With MACE-MPA-0 (machine-learned potential), we obtain for monoclinic WGeSi [Cm, #8] a formation energy from the elements of -0.13 eV atom⁻¹.
Calculations on a sheet of ZrSn3Se8 [P-3m1] (1 layer) with LAK (remark: doubtful: it includes the strain energy of another functional's geometry) yield a formation energy from the elements of -0.54 eV atom⁻¹.
Calculations on AsNbO4 [Pna21] with PBE (remark: doubtful: it includes the strain energy of another functional's geometry) yield a formation energy from the elements of -2.02 eV atom⁻¹.
Calculations on tetragonal TiSb2 [I4/mcm, #140] with MACE-MPA-0 (machine-learned potential) yield a formation energy from the elements of -0.40 eV atom⁻¹.